Calculated properties

[hybrid DFT (HSE06)] RuCo3Cu4Au [Imm2]: calculated band-gap energy = 0.00 eV
[r2SCAN+SOC] Na3Tl2Br5 [C2/m]: calculated band-gap energy = 3.53 eV
[DFT (LDA)] W2RuPt [No. 139]: calculated band-gap energy = 0.00 eV
[hybrid DFT (HSE06)] 2H-YCuO2 [No. 194], (11-20) facet, 8.8 Å thick layer: calculated band-gap energy = 3.35 eV; vs observed: bulk YCuO2 (phase not stated): optical gap 3.5 eV
[hybrid DFT (HSE06)] AgAuCuGa2 [No. 42]: calculated band-gap energy = 0.00 eV
[DFT (r2SCAN)] Ag9Cu [P4/m], (101) surface, 13.5 Å film: calculated band-gap energy = 0.00 eV
[hybrid DFT (HSE06)] Ca2MgNi2 [Immm], (100) surface, 12.4 Å film: calculated band-gap energy = 0.00 eV
[DFT (r2SCAN)] ZnIn8 [No. 139], (101) facet, 8.2 Å thick layer: calculated band-gap energy = 0.00 eV
[HSE06+D3(BJ)] Si2Sb2Te3S3 [P1]: calculated band-gap energy = 1.13 eV
[hybrid DFT (HSE06)] Mg3TiNi4 [No. 123]: calculated band-gap energy = 0.00 eV
[hybrid DFT (HSE06)] Zr3RhCo2Ga3, (10-10) slab, around 12 Å in thickness, indices relative to the ordered structure's axes, outermost Co exchanged for Ni: calculated band-gap energy = 0.00 eV
[HSE06+D3(BJ)] TaSn3S6Se2 [No. 6], two-dimensional structure, layer count 1: calculated band-gap energy = 0.00 eV